Simulation summary

- InGaZnO$_{4}$ in a low-density amorphous state at 5.24 g/cm³, O atom (bonded to 2 In, 1 Ga and 1 Zn; 2.70 Å from the defect) at an O vacancy holding two H (charge 0; as two H on metals; the missing O was bonded to 2 In and 1 Ga; nearest metals Ga at 1.8 Å, In at 2.3 Å, In at 2.4 Å, Ga at 3.2 Å and Ga at 3.4 Å): LAK on r²SCAN geometries (remark: such values missed their lab check; a learned potential made the glass) quadrupole coupling C_Q of ¹⁷O 2.54 MHz